Simulation summary

Within rev-vdW-DF2, the band of the rock of CH3 bonded to N (the 3rd highest in wavenumber of 3 such; 4 modes per cell) at the reacting site after the step Si-H* + HfCp(NMe2)3 → Si-Hf(C5H5)(NMe2)2* + HNMe2 on hydrogen-terminated silicon (100)-(2×1) with one hydrogen atom at each end of every dimer (1.2 nm² surface cell) (remark: not checked against measurements; the product may have lower forms) is found to have an infrared intensity I_⊥ (per cell, field perpendicular to the surface plane) of 1.0 km/mol.
The band of the O-H stretch of weakly hydrogen-bonded OH bonded to Si (the lower in wavenumber of 2 such; 2 modes per cell) at the reacting site before the step O-SiMe3* + Sn(NMe2)4 → O-Sn(NMe2)3* + SiMe3(NMe2) (earlier: SiMe3(NMe2) binds at O-H and loses NMe2 as HNMe2) on hydroxylated (101) face of α-cristobalite SiO2 with 4.9 OH nm⁻² present as single silanols (1.6 nm² surface cell) was studied in DFT-PBEsol (remark: not checked against measurements), where its infrared intensity I_⊥ (per cell, field perpendicular to the surface plane) equals 26 km/mol.
Within DFT-PBEsol, the band of the antisymmetric deformation of CH3 bonded to N (mixed with the antisymmetric deformation of CH3 bonded to C; scissor of CH2 bonded to C and N; 5 modes per cell) at the reacting site before the step N-Hf(NH2)(NEtMe)2* + NH3 → N-Hf(NH2)2(NEtMe)* + HNEtMe (earlier: Hf(NEtMe)4 binds at N-H and loses NEtMe as HNEtMe, then NH3 replaces the grafted group's NEtMe with NH2, releasing HNEtMe) on β-Si3N4(0001) with surface densities of 6.0 nm⁻² for NH2 and 6.0 nm⁻² for NH (1.5 nm² surface cell) (remark: not checked against measurements) is found to have an infrared intensity I_⊥ (per cell, field perpendicular to the surface plane) of 4.5 km/mol.
The band of the O-H stretch of OH bonded to two Hf (the lower in wavenumber of 2 such; one mode per cell) at the reacting site after the step O-HfCl3* + H2O → O-HfCl2(OH)* + HCl (earlier: HfCl4 binds at O-H and loses Cl as HCl) on amorphous HfO2 with 6.7 OH per nm² (1.2 nm² cell) was studied in rev-vdW-DF2 (remark: not checked against measurements; one small patch, and a learned potential made the glass; the product may have lower forms), where its infrared intensity I_⊥ (per cell, field perpendicular to the surface plane) equals 12 km/mol.